DFT results

Calculations on a surface Ti atom (bonded to 3 N, and to F of the adsorbate; 0.7 Å above the adsorbate-free surface's top heavy atom) beside reacted NF3 (split into F2HN (with H from the slab, with no bond to the surface) and F (on Ti)) on NH-terminated TiN(111) (1 ML of NH on the sites of the next N layer) (surface coverage 1.08 nm⁻²) with r²SCAN ΔSCF on r²SCAN+rVV10 geometries (remark: its lab check passed, but had no case like this; an idealized termination; its calibration, in a metal, may not carry over; other products may be lower) yield a core-level Ti 2p3/2 binding energy (from the Fermi level, calibrated to one measured line) of 455.74 eV.

Calculations on a surface Ti atom (bonded to 5 O, and to O of the adsorbate; 0.6 Å below the adsorbate-free surface's top heavy atom) beside intact adsorbed AlMe2(OiPr) on clean anatase TiO2(101) surface (surface coverage 0.86 nm⁻²) with PBEsol ΔSCF on r²SCAN+rVV10 geometries (remark: its lab check passed, but had no case like this; its calibration, in a metal, may not carry over; less sure, as electrons probably drifted into a level that the hole pulls down; less sure for a transition metal in a compound) yield a core-level Ti 2p3/2 binding energy (from the vacuum level of the adsorbate-free surface, calibrated to one measured line) of 462.96 eV.

With r²SCAN ΔSCF on r²SCAN+rVV10 geometries, we obtain for a surface Ti atom (bonded to 8 Si, and to Br of the adsorbate; 0.1 Å above the adsorbate-free surface's top heavy atom; one of 2 alike) beside reacted Br2 (split into 2 × Br (on Ti)) on bare C54-TiSi2(001) (coverage 0.64 per nm²) (remark: its lab check passed, but had no case like this; the thin slab distorts; the surface is metastable, as it has a lower form; its calibration, in a metal, may not carry over; other products may be lower) a core-level Ti 2p3/2 binding energy (from the Fermi level, calibrated to one measured line) of 454.24 eV.